According to DFT-LDA, In3As2Sb in P-3m1, #164 has a theoretical Eg of 0.00 eV.